Calculated properties

At the r²SCAN level, Pd₂Si₂Zr (Cmc2₁) shows an imaginary dielectric function ε2 (interband only) at 3 eV of 12 and an imaginary dielectric function ε2 (interband only) at 5 eV of 9.3.